Q: What does PW91 give for Sn4PbSi3 (space group Pmm2) (on the lattice of Sn4GeSi3)?
A: The calculated VBM–CBM gap is 0.0 eV.